DFT results

Compound	Symmetry	System	Functional	Remark	Result
RhAl	Pm-3m	free-standing 1.2 nm diameter [110] nanowire, 36 atoms per repeat, as Al18Rh18	r2SCAN meta-GGA	magnetic here, unlike the bulk, perhaps spuriously; another spin state competes	maximum magnetic moment per atomic site 0.12 μ_B; minimum atomic magnetic moment m_min (negative when opposite to the largest moment) 0.00 μ_B; sum of local magnetic moments per 36-atom cell 0.74 μ_B
Os	P63/mmc	Ga on Os's site	RPBE on r2SCAN geometries	not checked against measurements	dissolution energy of Ga, referenced to bulk Ga 0.87 eV
a-In2O3	-	In atom (bonded to 5 O; 2.84 Å from the defect) at interstitial H (charge -1; as a hydroxyl; nearest metals In at 2.5 Å, In at 2.7 Å, In at 2.8 Å, In at 2.9 Å and In at 2.9 Å)	LAK on r2SCAN geometries	such values missed their lab check, which had only other elements; a learned potential made the glass; it may ionize in a larger cell; metals trap two of the electrons, and in HSE06 such forms are almost never as stable as charge +1; includes a lasting rearrangement of the glass	quadrupole coupling constant C_Q of ¹¹⁵In -155 MHz
amorphous HfO2 on an amorphous In3GaZn2O8 substrate	-	O atom (bonded to 3 Hf at 2.03 to 2.12 Å; 2.4 Å from the defect's centre; 3.2 Å into the amorphous HfO2 from the interface) at an O vacancy (charge 0; 5.5 Å into the amorphous HfO2 from the interface) in a stack	HSE06 ΔSCF	atoms' shifts narrowly missed their lab check; one small model of the interface	O 1s binding energy shift relative to the average inside the defect-free amorphous HfO2 -0.13 eV
interstitial Zr in a-SiCN:H with 39 at.% H	-	net charge +3, Fermi energy at midgap, cell average over ground-state sites	r2SCAN+rVV10 on r2SCAN geometries	not checked against measurements; the glass is a bond-switching model; the glass settled further in some cells	dissolution energy relative to bulk Zr 4.41 eV; solution energy relative to a free Zr atom -1.54 eV
HfZrO4	Pc	N on O's site next to Sc on Hf's site, an ordered alloy, in its lowest form at each charge	HSE06 hybrid DFT	not checked against measurements	formation energy change ΔE_form of the defect in charge state 0 for a -1.5% hydrostatic change in cell volume 83 meV; formation energy change ΔE_form of the defect in charge state 0 for a +1.5% hydrostatic change in cell volume -86 meV; E_form(ε_biax = -2%) − E_form(ε_biax = 0), (001) plane, q = 0 19 meV; E_form(ε_biax = +2%) − E_form(ε_biax = 0), (001) plane, q = 0 -64 meV; ΔE_f (q = 0) at -1% strain under uniaxial stress along [100] -58 meV; ΔE_f (q = 0) at +1% strain under uniaxial stress along [100] 50 meV
wurtzite zinc oxide	-	magnesium–silver defect pair (Mg_Zn–Ag_Zn), net charge +1, spin quantum number 1, approx. C1 local symmetry	r2SCAN on HSE06 geometries	-	total spin population on the Ag atoms 0.54 electrons; total spin population on the Mg atoms 0.00 electrons; total spin population on the O atoms 1.33 electrons; total spin population on the Zn atoms 0.14 electrons
clean GaAs(110)	-	C atom (bonded to 3 H and Al; one of 2 alike) of intact adsorbed AlMe2(OiPr), 0.74 nm⁻² coverage	r2SCAN+rVV10	-	minimum C–H bond length 1.09 Å; max. C-H bond distance 1.10 Å; C–Al bond length 1.97 Å; z − z(top heavy atom of the adsorbate-free surface) 3.1 Å
zinc-blende gallium phosphide	F-43m	oxygen–cadmium defect pair (O_P–Cd_Ga), charge -1, spin 1/2, about C3v symmetry, nucleus: O with 3 Ga at 2.05 Å and 1 Cd at 2.43 Å, part of the defect, 2.05 Å from the atom with the most spin	HSE06 hybrid DFT	this charge is never the stable one; probably depends on the cell's size	isotropic hyperfine parameter a for ¹⁷O -414 MHz; ¹⁷O anisotropic HFCC A_aniso (A∥ = A_iso + 2A_aniso) -1.63 MHz; C_Q(¹⁷O) 3.97 MHz; quadrupole asymmetry parameter 0.00; net spin within the atom's Voronoi cell 0.085 electrons; s-orbital spin population in the atom's PAW sphere 0.042 electrons
stibnite antimony trisulfide	Pnma	bismuth incorporated on the sulfur sublattice (Bi_S), Wyckoff position 4c, coordinated by 3 Sb at an average distance of 2.75 Å	r2SCAN+rVV10	-	QTAIM charge of the Bi atom with the defect in the +7 charge state 1.23 e; QTAIM charge of the Bi atom with the defect in the +5 charge state 1.10 e; QTAIM charge of the Bi atom with the defect in the +3 charge state 0.88 e; QTAIM charge of the Bi atom with the defect in the +1 charge state 0.48 e; QTAIM charge of the Bi atom with the defect in the -1 charge state -0.05 e
rhombohedral bismuth selenide	R-3m	silicon incorporated on the selenium sublattice (Si_Se), Wyckoff position 6c, coordinated by 3 Bi at an average distance of 2.85 Å	r2SCAN+rVV10 with HSE06 band edges	a further charge may be stable; a charge may not be stable; this method missed its lab check	lowest charge state that is stable -2 e
fluorinated beta-Ga2O3(010), 11.6 F/nm²	-	ligand transfer F* + SiBr(CH3)3 → Br* + SiF(CH3)3, which hands Br to a top Ga atom (originally bonded to 3 F and 2 O), surface area of 1.37 nm² per cell	r2SCAN+rVV10	the surface is metastable, as it has a lower form	zero-point vibrational energy correction to the barrier from the adsorbed state -0.01 eV; ZPE correction to E_TS (referenced to separated reactants) -0.01 eV; ΔZPE_ads (before reaction) 0 eV